Computed values

| Formula | Method | Remark | ΔE_form [eV per atom] |
|---|---|---|---|
| amorphous Si89Mg11 oxide | DFT-r2SCAN | a learned potential made the glass | -2.893 |